According to r²SCAN, LiNbO3-type PbZnO3 (R3c) has an average vibrational frequency of the lead atoms of 132 cm⁻¹, an average vibrational frequency of the zinc atoms of 168 cm⁻¹ and an average vibrational frequency of the oxygen atoms of 394 cm⁻¹.
According to r²SCAN, Ca6SeS5 (C2/m) has an average vibrational frequency of the calcium atoms of 184 cm⁻¹, an average vibrational frequency of the selenium atoms of 139 cm⁻¹ and an average vibrational frequency of the sulfur atoms of 212 cm⁻¹.
According to r²SCAN, Al5O8 (P63mc) has a ⟨ωph⟩ of 465 cm⁻¹, a first-moment Debye temperature of 893 K, a largest phonon DOS gap of 34 cm⁻¹, a ZPVE of 86.6 meV/atom and a cv at 298 K of 0.819 kJ/(kg K).
According to r²SCAN, ZnCrO4 (Cmcm) has an average vibrational frequency of the zinc atoms of 163 cm⁻¹, an average vibrational frequency of the chromium atoms of 450 cm⁻¹ and an average vibrational frequency of the oxygen atoms of 451 cm⁻¹.
At the r²SCAN level, K2CdAu4S4 (Ibam) shows an average vibrational frequency of the potassium atoms of 98 cm⁻¹, an average vibrational frequency of the cadmium atoms of 90 cm⁻¹, an average vibrational frequency of the gold atoms of 71 cm⁻¹ and an average vibrational frequency of the sulfur atoms of 266 cm⁻¹.
At the r²SCAN+U level, KVOF3 (Pnma) shows an average vibrational frequency of the potassium atoms of 125 cm⁻¹, an average vibrational frequency of the vanadium atoms of 351 cm⁻¹, an average vibrational frequency of the oxygen atoms of 411 cm⁻¹ and an average vibrational frequency of the fluorine atoms of 297 cm⁻¹.
According to r²SCAN+rVV10, AgCd2GaTe4 (I-42m) has an average vibrational frequency of the silver atoms of 77 cm⁻¹, an average vibrational frequency of the cadmium atoms of 96 cm⁻¹, an average vibrational frequency of the gallium atoms of 161 cm⁻¹ and an average vibrational frequency of the tellurium atoms of 110 cm⁻¹.
At the r²SCAN+U level, YCoF5 (C2/c) shows an average vibrational frequency of the yttrium atoms of 200 cm⁻¹, an average vibrational frequency of the cobalt atoms of 228 cm⁻¹ and an average vibrational frequency of the fluorine atoms of 271 cm⁻¹.
At the r²SCAN level, Hf2Te (C2/m) shows an average vibrational frequency of the hafnium atoms of 112 cm⁻¹ and an average vibrational frequency of the tellurium atoms of 126 cm⁻¹.
According to r²SCAN+rVV10, tetragonal Rb2TeBr6 (I4/m) has an average vibrational frequency of the rubidium atoms of 53 cm⁻¹, an average vibrational frequency of the tellurium atoms of 140 cm⁻¹ and an average vibrational frequency of the bromine atoms of 87 cm⁻¹.
According to r²SCAN, M'-type GdTaO4 has an average vibrational frequency of the gadolinium atoms of 139 cm⁻¹, an average vibrational frequency of the tantalum atoms of 186 cm⁻¹ and an average vibrational frequency of the oxygen atoms of 451 cm⁻¹.
According to r²SCAN+rVV10, Sr2GeTe2S2 (P21/m) has an average vibrational frequency of the strontium atoms of 97 cm⁻¹, an average vibrational frequency of the germanium atoms of 198 cm⁻¹, an average vibrational frequency of the tellurium atoms of 83 cm⁻¹ and an average vibrational frequency of the sulfur atoms of 232 cm⁻¹.
According to r²SCAN, Sr3BCNCl2 (Pnma) has an average vibrational frequency of the strontium atoms of 123 cm⁻¹, an average vibrational frequency of the boron atoms of 730 cm⁻¹, an average vibrational frequency of the carbon atoms of 515 cm⁻¹, an average vibrational frequency of the nitrogen atoms of 456 cm⁻¹ and an average vibrational frequency of the chlorine atoms of 150 cm⁻¹.
At the r²SCAN+U level, NiVO4 (C2/m) shows an average vibrational frequency of the nickel atoms of 288 cm⁻¹, an average vibrational frequency of the vanadium atoms of 360 cm⁻¹ and an average vibrational frequency of the oxygen atoms of 442 cm⁻¹.
At the r²SCAN+U level, Nb9MoO25 (C2) shows a ⟨ωph⟩ of 368 cm⁻¹, a first-moment Debye temperature of 706 K, a largest phonon DOS gap of 0 cm⁻¹, a ZPVE of 68.5 meV/atom and a cv at 298 K of 0.497 kJ/(kg K).
According to r²SCAN+U, CuNi9O10 (P-1) has an average vibrational frequency of the copper atoms of 204 cm⁻¹, an average vibrational frequency of the nickel atoms of 230 cm⁻¹ and an average vibrational frequency of the oxygen atoms of 409 cm⁻¹.